DFT results

ZnGa2SnP4 (I-42m), temperature: 300 by Boltzmann equation in r²SCAN → average lattice thermal conductivity at room temperature (r2SCAN) 49.9 W/m·K, lowest directional κ_L at room temperature (r2SCAN, phonon BTE) 48.27 W/m·K, anisotropy factor κ_lat(max)/κ_lat(min) at room temperature from the BTE with the r2SCAN meta-GGA 1.05, r2SCAN BTE mode-averaged phonon linewidth normalized by frequency at room temperature 0.42 %, ratio of coherence conductivity κ_c to total lattice thermal conductivity κ_L at room temperature (BTE with the r2SCAN functional) 0.15 %
braggite PdPt3S4, temperature: 300 by Boltzmann equation in r²SCAN → average lattice thermal conductivity at room temperature (r2SCAN) 26.2 W/m·K, lowest directional κ_L at room temperature (r2SCAN, phonon BTE) 25.39 W/m·K, anisotropy factor κ_lat(max)/κ_lat(min) at room temperature from the BTE with the r2SCAN meta-GGA 1.10, r2SCAN BTE mode-averaged phonon linewidth normalized by frequency at room temperature 0.21 %, ratio of coherence conductivity κ_c to total lattice thermal conductivity κ_L at room temperature (BTE with the r2SCAN functional) 0.40 %
chalcopyrite zinc germanium dinitride, temperature: 300 by Boltzmann equation in r²SCAN → average lattice thermal conductivity at room temperature (r2SCAN) 64.2 W/m·K, lowest directional κ_L at room temperature (r2SCAN, phonon BTE) 61.64 W/m·K, anisotropy factor κ_lat(max)/κ_lat(min) at room temperature from the BTE with the r2SCAN meta-GGA 1.12, r2SCAN BTE mode-averaged phonon linewidth normalized by frequency at room temperature 0.65 %, ratio of coherence conductivity κ_c to total lattice thermal conductivity κ_L at room temperature (BTE with the r2SCAN functional) 0.51 %
IrPTe (Pca21), temperature: 300 by Boltzmann equation in r²SCAN → average lattice thermal conductivity at room temperature (r2SCAN) 31.3 W/m·K, lowest directional κ_L at room temperature (r2SCAN, phonon BTE) 27.91 W/m·K, anisotropy factor κ_lat(max)/κ_lat(min) at room temperature from the BTE with the r2SCAN meta-GGA 1.21, r2SCAN BTE mode-averaged phonon linewidth normalized by frequency at room temperature 0.19 %, ratio of coherence conductivity κ_c to total lattice thermal conductivity κ_L at room temperature (BTE with the r2SCAN functional) 0.16 %